{"compound": "Tb3NiGe2", "space_group": "No. 62", "method": "r2SCAN", "Tb 5d orbital occupancy per atom": 2.1, "occupied Tb 5d band center relative to the Fermi level [eV]": -2.13, "Ni 3d orbital occupancy per atom": 8.9, "occupied Ni 3d band center relative to the Fermi level [eV]": -2.01, "Ge 4s orbital occupancy per atom": 1.4, "occupied Ge 4s band center relative to the Fermi level [eV]": -8.57}
{"compound": "MgRhP", "space_group": "P-62m", "method": "r2SCAN", "Rh 4d orbital occupancy per atom": 8.4, "occupied Rh 4d band center relative to the Fermi level [eV]": -3.30, "P 3p orbital occupancy per atom": 4.2, "occupied P 3p band center relative to the Fermi level [eV]": -4.56}
{"compound": "La2Pd4Zn3", "space_group": "No. 64", "method": "r2SCAN", "La 5d orbital occupancy per atom": 2.3, "occupied La 5d band center relative to the Fermi level [eV]": -2.68, "La 4f orbital occupancy per atom": 0.2, "occupied La 4f band center relative to the Fermi level [eV]": -2.37, "Pd 4d orbital occupancy per atom": 9.4, "occupied Pd 4d band center relative to the Fermi level [eV]": -3.34}
{"compound": "SrRh2H7", "space_group": "Cmmm", "method": "r2SCAN", "Rh 4d orbital occupancy per atom": 8.4, "occupied Rh 4d band center relative to the Fermi level [eV]": -3.17, "H 1s orbital occupancy per atom": 1.2, "occupied H 1s band center relative to the Fermi level [eV]": -5.93}
{"compound": "Zr3Nb2Sn3", "space_group": "No. 193", "method": "r2SCAN", "Sn 5p orbital occupancy per atom": 2.9, "occupied Sn 5p band center relative to the Fermi level [eV]": -3.13}
{"compound": "Tl2MgCoF6", "space_group": "No. 225", "method": "r2SCAN+U", "F 2p orbital occupancy per atom": 5.7, "centre of gravity of the occupied F 2p states with respect to the top of the valence band [eV]": -3.41}
{"compound": "Zr6ZnSn", "space_group": "No. 200", "method": "r2SCAN", "Zr 4d orbital occupancy per atom": 3.2, "occupied Zr 4d band center relative to the Fermi level [eV]": -1.49, "Zn 3d orbital occupancy per atom": 9.9, "occupied Zn 3d band center relative to the Fermi level [eV]": -6.98, "Sn 5s orbital occupancy per atom": 1.3, "occupied Sn 5s band center relative to the Fermi level [eV]": -8.33}
{"compound": "LiBiBO3", "space_group": "No. 2", "method": "r2SCAN", "Bi 6s orbital occupancy per atom": 1.8, "centre of gravity of the occupied Bi 6s states with respect to the top of the valence band [eV]": -10.08, "Bi 6p orbital occupancy per atom": 1.9, "centre of gravity of the occupied Bi 6p states with respect to the top of the valence band [eV]": -3.14, "B 2p orbital occupancy per atom": 1.0, "centre of gravity of the occupied B 2p states with respect to the top of the valence band [eV]": -5.78}
{"compound": "Tl2CdUS4", "space_group": "No. 10", "method": "r2SCAN+rVV10", "Tl 6s orbital occupancy per atom": 1.9, "centre of gravity of the occupied Tl 6s states with respect to the top of the valence band [eV]": -5.15, "Tl 6p orbital occupancy per atom": 0.9, "Cd 4d orbital occupancy per atom": 10, "centre of gravity of the occupied Cd 4d states with respect to the top of the valence band [eV]": -8.91, "U 6d orbital occupancy per atom": 2.4}
{"compound": "LiBiI4", "space_group": "P2/m", "method": "r2SCAN+rVV10", "Bi 6s orbital occupancy per atom": 2.0, "centre of gravity of the occupied Bi 6s states with respect to the top of the valence band [eV]": -10.24, "Bi 6p orbital occupancy per atom": 2.3, "I 5p orbital occupancy per atom": 5.3, "centre of gravity of the occupied I 5p states with respect to the top of the valence band [eV]": -1.47}
{"compound": "Y4FeBi", "space_group": "No. 15", "method": "r2SCAN", "Y 4d orbital occupancy per atom": 2.1, "occupied Y 4d band center relative to the Fermi level [eV]": -1.50, "Fe 3d orbital occupancy per atom": 6.7, "occupied Fe 3d band center relative to the Fermi level [eV]": -2.46, "Bi 6s orbital occupancy per atom": 1.6, "occupied Bi 6s band center relative to the Fermi level [eV]": -11.33}
{"compound": "UH8C14O6", "space_group": "No. 12", "method": "r2SCAN+rVV10", "U 6d orbital occupancy per atom": 1.7, "centre of gravity of the occupied U 6d states with respect to the top of the valence band [eV]": -4.37, "U 5f orbital occupancy per atom": 2.6, "centre of gravity of the occupied U 5f states with respect to the top of the valence band [eV]": -2.46, "H 1s orbital occupancy per atom": 0.7, "centre of gravity of the occupied H 1s states with respect to the top of the valence band [eV]": -5.48}